First-principles data

| formula | symmetry | system | method | result |
|---|---|---|---|---|
| rhombohedral CoAl (cobalt monoaluminide) | R-3m, rhombohedral | ferromagnetic configuration | r2SCAN meta-GGA | density of states within about 0.4 eV of the Fermi level 0.582 states/eV per atom; spin polarisation near the Fermi level -44.17 %; largest spin moment on one atom 1.410 μB |
| Sn2SiGe3 | Cm | +1% uniaxial strain along [010] | DFT (PBEsol) | density of states within about 0.4 eV of the Fermi level 0.122 states/eV per atom; energy relative to the unstrained cell 0.685 meV/atom; uniaxial stress, positive in tension 0.916 GPa |
| rhombohedral LiZr₄N₄Cl₄ | R-3m, rhombohedral | +1.5% (0001) biaxial strain | DFT-LDA | density of states within about 0.4 eV of the Fermi level 0.151 states/eV per atom |
| ZrC12 | Fm-3m | on the lattice of ZrB12 | AM05 | density of states within about 0.4 eV of the Fermi level 0.493 states/eV per atom |
| orthorhombic WSiO₄ | Pnc2, orthorhombic | - | AM05 | density of states within about 0.4 eV of the Fermi level 0.337 states/eV per atom |
| monoclinic ordered Zr₀.₅Ti₀.₅Si₂ | C2/m, monoclinic | biaxially strained by +1.6% in the (100) plane, cell otherwise fixed | DFT (PBEsol) | density of states within about 0.4 eV of the Fermi level 0.289 states/eV per atom; energy relative to the unstrained cell 8.851 meV/atom; mean in-plane stress, positive in tension 5.659 GPa |
| monoclinic Hf₂CN | Pm, monoclinic | +2.4% [001]/[100] shear strain | DFT (PBE) | density of states within about 0.4 eV of the Fermi level 0.225 states/eV per atom; energy relative to the unstrained cell 4.175 meV/atom; shear stress 4.538 GPa |
| WTi2VS8 | Cmm2 | +1.2% biaxial strain in the (001) plane | DFT (PBEsol) | density of states within about 0.4 eV of the Fermi level 0.587 states/eV per atom; energy relative to the unstrained cell 3.274 meV/atom; mean in-plane stress, positive in tension 2.449 GPa |